crystal & symmetry & theory & remark & Zn$_2$CdHg$_2$Se$_2$Te$_3$–MgZn$_2$Hg$_2$Se$_2$Te$_3$ mixing energy (P1 endmembers as reference) [meV per atom] \\
\hline
MgZn4CdHg4Se4Te6 & P1 & PBEsol+D3 & doubtful: it includes the strain energy of another functional's geometry & -2.851 \\